Calculations on a C atom (in C6H10; bonded to 3 H and C; one of 2 alike) of reacted 3-hexyne (turned into C7H13 (with CH3 from the slab, on Si)) on amorphous SiO2 bearing 4.1 silicon-bound CH3 groups per square nanometer (adsorbed at an areal density of 0.69/nm²) with PBEsol ΔSCF on r²SCAN+rVV10 geometries (remark: not checked against measurements; one small patch, and a learned potential made the glass; other products may be lower) yield a core-level C 1s binding-energy shift (relative to C bonded to 3 H and C in gaseous hexyne) of -1.30 eV.

Calculations on a C atom (bonded to 3 H and N; C-N 1.48 Å; one of 7 alike) of intact adsorbed Mo(NMe2)4 on a-Al2O3 (7.2 OH/nm²) (adsorbed at an areal density of 0.90/nm²) with HSE06 ΔSCF on r²SCAN+rVV10 geometries (remark: not checked against measurements; one small patch, and a learned potential made the glass; the surface is metastable, as it has a lower form; at best metastable, as a reacted form is lower) yield a core-level C 1s binding-energy shift (relative to C bonded to 3 H and N in gaseous Mo(NMe2)4) of 0.14 eV.

With RPBE ΔSCF on r²SCAN+rVV10 geometries, we obtain for a C atom (in C2H5; bonded to 3 H and C) of reacted ZnEt2 (split into C2H5Zn (on Ir) and C2H5 (on Ir)) on Ir(111)-(2×2)-O (θ = 1/4, fcc sites) (adsorbed at an areal density of 0.98/nm²) (remark: not checked against measurements; other products may be lower) a C 1s binding energy shift relative to C bonded to 3 H and C in gas-phase diethylzinc, after adding the work function of the adsorbate-free surface of -1.43 eV.

Calculations on a C atom (in C2H3O2; bonded to 3 H and C) of reacted acetic acid (split into C2H3O2 (on Zr) and H (on O)) on bare monoclinic-phase ZrO2 (-111) substrate (adsorbed at an areal density of 0.75/nm²) with HSE06 ΔSCF on r²SCAN+rVV10 geometries (remark: not checked against measurements; other products may be lower) yield a chemical shift ΔEb of the carbon 1s binding energy relative to carbon bonded to 3 hydrogen atoms and to carbon in AcOH vapour of -0.84 eV.